formula, space group, method, remark, magnetic moment [μB/atom]
tetragonal UB₄, No. 127, vdW-DF2, in its own antiferromagnetic order, 0.00
A15 Cr₃Si, -, r2SCANh, in its own antiferromagnetic order, 0.00
millerite (NiS), -, BEEF-vdW, -, 0.00
double perovskite Cs2NaFeCl6, Fm-3m, revTPSS, in its own antiferromagnetic order, 0.00
tetragonal CeC₂, -, MS2, in its own antiferromagnetic order, 0.00
orthorhombic YFeO₃, -, BEEF-vdW, in its own antiferromagnetic order, 0.00
tetragonal La₃Si₂, No. 127, r2SCAN+D3, -, 0.14
Cr₂GeC MAX phase, -, LDA, -, 0.00